| formula | case | functional | remark | result |
|---|---|---|---|---|
| Ga solute at the Σ7(21-30)[0001] STGB in hcp Ru | one solute per 0.61 nm² of boundary area | r2SCAN meta-GGA | not checked against measurements; the host has moments that may be an artifact | free-surface segregation energy from a substitutional site in bulk Ru (negative if bound) (solute left where the cleavage finds it) -1.76 eV |
| nickel at the (0001)/(0001) ruthenium–titanium coincidence interface | 1.01 nm² of interface per solute atom, supercell with 16:13 surface cells, rotation angle 13.9°, in-plane strains in Ti of 2.2% and 2.2% | r2SCAN meta-GGA | not checked against measurements; an idealized interface, with no sites tried inside the Ti; the conductor would break within itself first | free-surface segregation energy from a substitutional site in bulk Ru (negative if bound) (solute on the Ru fracture surface) -0.45 eV |